Simulation summary

formula, space group, case, functional, ¹⁴N quadrupole coupling constant e²qQ/h [MHz], spin density integrated over the atom's Voronoi cell [electrons]
wurtzite AlN, P63mc, "O on N's site next to Zn on Al's site, charge +1, spin 1/2, about Cs symmetry, nucleus: N with 4 Al at 1.89 Å, 2.95 Å from the atom with the most spin, mean of 2 alike", r2SCAN on HSE06 geometries, 0.32, 0.046